non-crystalline Mg-doped In2O3 (19 cation % Mg) was studied in r²SCAN+rVV10 (remark: a learned potential made the glass), where its density equals 6.395 g/cm³, its Young's modulus equals 109.814 GPa, its mean coordination of the cations equals 5.464, its mean bond length equals 2.140 Å and its formation energy equals -1.949 eV/atom.

amorphous zirconium-copper (64 at.% Zr and 36 at.% Cu) was studied in r²SCAN (remark: a learned potential made the glass; this method failed its lab check), where its total thermal conductivity (100 K) equals 1.99 W/(m K), its total thermal conductivity (150 K) equals 2.79 W/(m K), its total thermal conductivity (200 K) equals 3.57 W/(m K), its total thermal conductivity (250 K) equals 4.33 W/(m K), its total thermal conductivity (400 K) equals 6.66 W/(m K) and its total thermal conductivity (500 K) equals 8.24 W/(m K).

Within r²SCAN, amorphous tungsten-tantalum-boron (58 at.% W, 5 at.% Ta and 37 at.% B) (remark: a learned potential made the glass) is found to have a harmonic heat capacity (100 K) of 0.0981 J/(g K), a harmonic heat capacity (150 K) of 0.126 J/(g K), a harmonic heat capacity (200 K) of 0.146 J/(g K), a harmonic heat capacity (250 K) of 0.160 J/(g K), a harmonic heat capacity (300 K) of 0.170 J/(g K) and a harmonic heat capacity (400 K) of 0.184 J/(g K).

Within r²SCAN, non-crystalline Mg-doped HfO2 (19 cation % Mg) (remark: a learned potential made the glass) is found to have a static dielectric constant of 18.318.

amorphous Ga15Sb9Ge5S71 was studied in r²SCAN+D3 (remark: a learned potential made the glass), where its formation energy equals -0.309 eV/atom.

Within r²SCAN+rVV10, non-crystalline Al-Si-Ca-O (cation ratio Al:Si:Ca = 56:23:21) (remark: a learned potential made the glass; this method failed its lab check; its conductivities tend to be low) is found to have a Allen-Feldman thermal conductivity (600 K) of 1.23 W/(m K).

Within r²SCAN, amorphous iron-cobalt-boron (68 at.% Fe, 22 at.% Co and 10 at.% B) (remark: a learned potential made the glass) is found to have a density of 7.733 g/cm³, a mean coordination of 12.475, a mean bond length of 2.520 Å and a formation energy of 0.060 eV/atom.

Within a learned potential, non-crystalline germanium-silicon-sulfur (31 at.% Ge, 7 at.% Si and 62 at.% S) is found to have a density of 2.709 g/cm³, a number density of 36.783 atoms/nm³ and a mean coordination of 2.711.

Within r²SCAN+rVV10, non-crystalline PTeSe8 (remark: a learned potential made the glass) is found to have a harmonic heat capacity (100 K) of 0.223 J/(g K), a harmonic heat capacity (150 K) of 0.261 J/(g K), a harmonic heat capacity (200 K) of 0.280 J/(g K), a harmonic heat capacity (250 K) of 0.291 J/(g K), a harmonic heat capacity (300 K) of 0.298 J/(g K) and a harmonic heat capacity (400 K) of 0.305 J/(g K).

non-crystalline germanium-tellurium-selenium-sulfur (19 at.% Ge, 12 at.% Te, 47 at.% Se and 22 at.% S) was studied in r²SCAN (remark: a learned potential made the glass), where its static dielectric constant equals 8.076.

Within r²SCAN+rVV10, non-crystalline Hf-Si-La-O (cation ratio Hf:Si:La = 56:26:18) (remark: a learned potential made the glass) is found to have a mean Born charge (Hf) of 4.80 e, a mean Born charge (La) of 4.20 e, a mean Born charge (O) of -2.26 e and a mean Born charge (Si) of 3.40 e.

non-crystalline silicon-arsenic-selenium (45 at.% Si, 25 at.% As and 30 at.% Se) was studied in r²SCAN+rVV10 (remark: a learned potential made the glass), where its density equals 3.55 g/cm³.

non-crystalline La-Si-O (cation ratio La:Si = 50:50) was studied in a learned potential, where its density equals 4.556 g/cm³, its number density equals 67.670 atoms/nm³ and its mean coordination of the cations equals 5.693.

non-crystalline Al21.9Hf9.5Si8.4O43.4N16.9 was studied in r²SCAN+rVV10 (remark: a learned potential made the glass), where its Cahill-Pohl minimum thermal conductivity at 300 K equals 1.2 W/(m K), its Cahill-Pohl minimum thermal conductivity at high temperature equals 1.4 W/(m K), its longitudinal speed of sound equals 6.30 km/s and its transverse speed of sound equals 3.45 km/s.

Within r²SCAN, amorphous molybdenum-nickel-niobium (56 at.% Mo, 32 at.% Ni and 12 at.% Nb) (remark: a learned potential made the glass; this method failed its lab check) is found to have a total thermal conductivity at 300 K of 7.23 W/(m K), an electronic thermal conductivity at 300 K of 6.42 W/(m K) and a vibrational thermal conductivity at 300 K of 0.81 W/(m K).

non-crystalline Hf-Sc-O (cation ratio Hf:Sc = 56:44) was studied in r²SCAN+rVV10 (remark: a learned potential made the glass), where its harmonic heat capacity (500 K) equals 0.419 J/(g K) and its harmonic heat capacity (600 K) equals 0.433 J/(g K).

Within r²SCAN+rVV10, non-crystalline germanium-silicon-antimony-sulfur (28 at.% Ge, 6 at.% Si, 29 at.% Sb and 37 at.% S) (remark: a learned potential made the glass; this method failed its lab check; its conductivities tend to be low) is found to have a Allen-Feldman thermal conductivity (600 K) of 0.173 W/(m K).

Within r²SCAN with HSE06's shift, amorphous Zr49Y31Hf20 oxynitride with 11% N (remark: a learned potential made the glass) is found to have a calculated Tauc gap of 3.820 eV and a refractive index at 633 nm of 2.193.

amorphous nickel-copper-silicon (63 at.% Ni, 9 at.% Cu and 28 at.% Si) was studied in r²SCAN (remark: a learned potential made the glass; some cells are partly ordered; not converged), where its thermopower at 300 K equals 0.3 μV/K.

Within r²SCAN+D3, non-crystalline germanium-antimony-tellurium-selenium (19 at.% Ge, 5 at.% Sb, 66.9 at.% Te and 9.1 at.% Se) (remark: a learned potential made the glass) is found to have a formation energy of 0.031 eV/atom.

Within r²SCAN, non-crystalline Si-Al-Ti-O (cation ratio Si:Al:Ti = 51:41:8) (remark: a learned potential made the glass) is found to have a formation energy of -2.997 eV/atom.

Within r²SCAN with HSE06's shift, non-crystalline Al-Si-P-B-O (cation ratio Al:Si:P:B = 61:16:12:11) (remark: a learned potential made the glass) is found to have a calculated Tauc gap of 6.595 eV and a refractive index at 633 nm of 1.592.

non-crystalline La-Hf-O (cation ratio La:Hf = 52:48) was studied in r²SCAN+rVV10 (remark: a learned potential made the glass; this method failed its lab check; its conductivities tend to be low), where its Allen-Feldman thermal conductivity at 300 K equals 0.734 W/(m K) and its thermal diffusivity at 300 K equals 0.328 mm²/s.

Within r²SCAN, non-crystalline Si-Ca-B-O (cation ratio Si:Ca:B = 62:23:15) (remark: a learned potential made the glass) is found to have a static dielectric constant of 5.916.